First-principles data

## orthorhombic La₄PtIn₃ (space group Pmm2, no. 25)
vdW-DF2 results
mean density of states in a window of roughly ±0.2 eV centred on EF: 1.305 states/eV per atom

## rhombohedral KZn₄P₃ (space group R-3m, no. 166)
PBEsol results
ΔHf: -0.29 eV/atom